Fe6Pt2PdNi (P4mm) by r²SCAN -> K_0 188 GPa
Mn2AuS4 (Fd-3m), bismuth substitutional on gold, substituted fraction x = 1/4 by LDA -> electronic density of states near the Fermi level (within about 0.4 eV) 0.691 states/eV per atom, degree of spin polarisation around E_F -62.25 %, total spin magnetic moment of the cell 17.97 μB, maximum local spin moment 2.204 μB
EuPdGe3 (I4mm) by HISS (remark: doubtful) -> electronic density of states near the Fermi level (within about 0.2 eV) 0.291 states/eV per atom, degree of spin polarisation around E_F -3.25 %
BaCaPb (P4/nmm) by rev-vdW-DF2 -> calculated lowest direct band-gap energy E_dir 0.234 eV
Sc2IrPt(110) (P4/mmm), d_slab = 6.8 Å by r²SCAN -> E_surf 1.61 J/m^2
NaZr2AsTe2 (R-3m), (11-20) surface, 4.0 Å film by rMS-RPBEl -> ionization energy 3.98 eV
Ga2ScAlO6 (R3) by HSE06 -> enthalpy of formation -2.69 eV per atom
KAsF6(11-20) (R-3m), d_slab = 15.0 Å by WC -> E_surf 0.09 J/m^2
Li4UO5 (I4/m), (110) surface, 18.9 Å film by HSE06 -> ionization energy 6.45 eV
Sn2SiGe3Se12 (P1) by GGA-PBEsol -> enthalpy of formation -0.24 eV per atom
P2S7 (P-1), antimony substitutional on sulfur (site 3 of 7), substituted fraction x = 1/28 by PBEsol+D3(BJ) -> total spin magnetic moment of the cell 1 μB, maximum local spin moment 0.292 μB
V2ZnN(10-10) (P6_3/mmc), d_slab = 7.4 Å by HSE06 (remark: doubtful: it includes the strain energy of another functional's geometry) -> E_surf 2.65 J/m^2
ScPtAl (Pnma) by optPBE-vdW (remark: doubtful: it includes the strain energy of another functional's geometry) -> enthalpy of formation -1.17 eV per atom
SrIn2Ge2O8 (P-3) by rev-vdW-DF2 (remark: doubtful: it includes the strain energy of another functional's geometry) -> enthalpy of formation -1.89 eV per atom
MgZn2O3 (Pm), cadmium substitutional on zinc (site 4 of 4), substituted fraction x = 1/16 by r²SCAN -> substitution energy E_sub 1.11 eV
VRuRhZn(110) (F-43m), d_slab = 8.4 Å by HSE06 -> work function φ 4.57 eV
Ga2GeO5 (Pnnm), vanadium substitutional on germanium, substituted fraction x = 1/4 by HSE06 (remark: doubtful: differences from other cells or methods may come from unequal k-meshes, smearings or other settings) -> maximum local spin moment 0.797 μB
LaAg3Al(100) (I4mm), d_slab = 6.4 Å by HSEsol (remark: doubtful: it includes the strain energy of another functional's geometry) -> E_surf 1.06 J/m^2
Ag2Cu4O7F (P1), two solute atoms near each other by r²SCAN+rVV10 -> electronic density of states near the Fermi level (within about 0.4 eV) 0.430 states/eV per atom, pair binding energy (negative = bound) -0.120 eV
FeCo4Ga5 (P4/mmm) by PET-OMat-S (machine-learned potential) -> K_0 173 GPa
MgS (Pmmn), calcium substitutional on magnesium (site 2 of 2), substituted fraction x = 1/24 by HSE06 -> substitution energy E_sub -0.79 eV
monoclinic InNbO4, cadmium substitutional on niobium, substituted fraction x = 1/4 by GGA-PBEsol -> substitution energy E_sub 11.51 eV
beta-Si3N4, niobium substitutional on silicon, with 16.7% niobium by r²SCAN -> unit-cell edge length a 7.848 Å, c 2.921 Å, ⟨d⟩ from the doped site to its 4 NNs 1.974 Å, relative change in volume per atom 8.274 %
RuRh4(10-11) (R-3m), d_slab = 9.2 Å by r²SCAN+SOC -> electronic density of states near the Fermi level (within about 0.2 eV) 1.365 states/eV per atom